Computed values

[PBEsol] TaCoPtAl5 (Pmm2) (remark: without LO-TO splitting): maximum zone-center phonon frequency (no LO-TO splitting) = 404 1/cm
[OFR2] MgGeSbAs (#40), ordered, space group C2, 58% unlike pairs (remark: doubtful: it includes the strain energy of another functional's geometry): energy relative to the I212121 ordering = 53.99 meV per atom
[M06-2X] hexagonal WSi2, +2% strain applied along the [0001] axis: calculated direct band gap = 3.284 eV, median optical transition energy E_med = 6.608 eV
[r2SCAN] Cd3Sn2Se2Te3 (#166): mean atomic volume = 27.6 Å³ per atom
[optB86b-vdW] PdBa2Se (#166): mean atomic volume = 34.7 Å³ per atom
[HSE06] In3GaAl3P7 (R3m), +2% biaxial strain in the (0001) plane: calculated energy gap = 1.84 eV
[r2SCAN] In3MgCa3Sr (#166), ordered, space group R-3m, 25% unlike pairs: calculated density = 3.986 g/cm3, mean nearest-neighbour distance = 3.330 Å, unit-cell parameter a = 5.531 Å, lattice constant c = 54.39 Å
[HSE06] TaLuO4 (#88): calculated density = 9.689 g/cm3, mean nearest-neighbour distance = 1.949 Å, unit-cell parameter a = 5.153 Å, lattice constant c = 10.84 Å, average of the 4 shortest interatomic distances from the Ta site = 1.878 Å; vs experimental value: TaLuO4 (phase not stated): density = 9.75 g/cm³